Computed values

1. amorphous InGaZnO4 quenched at 3 K/ps, Zn atom (with a share of the trapped electrons; neighbours O at 2.07, 2.12 and 2.16 Å; nearest metal Ga at 2.61 Å; 1.68 Å from the defect) at an O vacancy holding one H (charge -1; as H on metal; the missing O was bonded to 2 Ga and 1 Zn; nearest metals Ga at 1.6 Å, Zn at 1.7 Å, Ga at 2.1 Å, Ga at 3.1 Å and Zn at 3.5 Å): r2SCAN (remark: not checked against measurements; a learned potential made the glass; it may ionize in a larger cell; metals trap two of the electrons, and in HSE06 such forms are almost never as stable as charge +1; without the cell's charged background, about 0.2 eV higher per unit of positive charge; with the core hole its sign may differ) initial-state Zn 1s binding-energy shift (relative to its element's mean in the defect-free film) 0.73 eV, initial-state Zn 1s binding-energy shift (relative to the same atom without the defect) 0.35 eV